DFT results

## α-cristobalite SiO2(101) with 2.4 OSiMe3 and 2.4 OH per nm², one impact of a neutral 50 eV Ar atom, incident along the normal, on a line that passes 1.79 Å from H 0.4 Å above the top and 1.19 Å from H 0.1 Å below the top, slab at 0 K, depths below the host's highest atom, negative above it
r²SCAN molecular dynamics results
remark: one trajectory, not a mean
kinetic energy of the impinging particle at a simulation time of 0.8 fs: 50.02 eV
kinetic energy of the impinging particle at a simulation time of 5 fs: 49.91 eV
kinetic energy of the impinging particle at a simulation time of 9.2 fs: 49.36 eV
kinetic energy of the impinging particle at a simulation time of 13.4 fs: 47.77 eV
kinetic energy of the impinging particle at a simulation time of 17.7 fs: 45.53 eV
kinetic energy of the impinging particle at a simulation time of 22 fs: 44.44 eV

## free sheet of graphene, one impact of a neutral 25 eV Ne atom, incident along the normal, aimed at a point 0.1 Å from the highest C atom, on a line that passes 0.10 Å from C at the top and 1.36 Å from C at the top, slab at 0 K, depths below the host's highest atom, negative above it
r²SCAN molecular dynamics results
remark: one trajectory, not a mean
kinetic energy of the impinging particle at a simulation time of 51.8 fs: 1.82 eV

## Si0.5Ge0.5(100)-(2×1):Cl surface with one Cl bonded to each dimer atom, one impact of a neutral 25 eV Kr atom, θi = 0°, b = 0.53 Å from Cl at +2.0 Å and 1.22 Å from Ge at 0 Å relative to the top, T_slab = 0 K, depth positive below the host's top atom and negative above
r²SCAN molecular dynamics results
remark: one trajectory, not a mean
kinetic energy of the impinging particle at a simulation time of 61.5 fs: 4.26 eV
kinetic energy of the impinging particle at a simulation time of 82.9 fs: 3.55 eV
kinetic energy of the impinging particle at a simulation time of 187 fs: 0.54 eV
kinetic energy of the impinging particle at a simulation time of 313 fs: 0.55 eV
kinetic energy of the impinging particle at a simulation time of 397 fs: 0.83 eV
kinetic energy of the impinging particle at a simulation time of 523 fs: 1.01 eV

## Br/Si(100)-(2×1) (two Br per dimer, one on each atom), one impact of a neutral 25 eV Kr atom, 0° incidence (along the normal), aimed 0.1 Å from the top Si atom, passing an Br 2.1 Å above the top at 0.77 Å and an Si at the top at 0.10 Å, slab temperature 0 K, depths from the uppermost host atom, positive into the slab
r²SCAN molecular dynamics results
remark: one trajectory, not a mean
kinetic energy of the impinging particle at a simulation time of 1.3 fs: 25.02 eV
kinetic energy of the impinging particle at a simulation time of 9.8 fs: 24.97 eV
kinetic energy of the impinging particle at a simulation time of 18.4 fs: 24.31 eV
kinetic energy of the impinging particle at a simulation time of 27.3 fs: 20.18 eV
kinetic energy of the impinging particle at a simulation time of 38.4 fs: 7.88 eV
kinetic energy of the impinging particle at a simulation time of 41.3 fs: 5.98 eV

## Mo(110) without adsorbates, one impact of a neutral 25 eV Kr atom, impact along the surface normal, target point offset 0.1 Å from the highest Mo, initial lateral distances 0.10 Å to top Mo and 1.47 Å to subsurface Mo (2.1 Å deep), substrate temperature 0 K, depths referenced to the highest host atom, positive inward
r²SCAN molecular dynamics results
remark: one trajectory, not a mean
kinetic energy of the impinging particle at a simulation time of 79.9 fs: 1.12 eV
kinetic energy of the impinging particle at a simulation time of 119.8 fs: 1.39 eV
kinetic energy of the impinging particle at a simulation time of 155 fs: 1.43 eV
kinetic energy of the impinging particle at a simulation time of 191 fs: 1.42 eV